Simulation summary

Compound, Space group, Theory, Volume [Å³ per atom]
tetragonal Li2K2SeTe, "P4mm, tetragonal", mBEEF, 27
CaHfSiO5, C2/c, DFT-r2SCAN, 13
trigonal Ga2Cu2HfMg, "P-3m1, trigonal", r2SCAN+D3(BJ)-ATM+SOC, 16
tetragonal CoLi4, "I4/m, tetragonal", DFT-r2SCAN, 16
monoclinic Al2PdCuTi2, "C2/m, monoclinic", SevenNet-0 (machine-learned potential), 15
tetragonal SnCaAg2Se4, "I-42m, tetragonal", r2SCAN+rVV10, 29
MgScIrRh, F-43m, DFT-HSE06, 16
rhombohedral SnPb3Se4, "R-3m, rhombohedral", DFT-r2SCAN, 29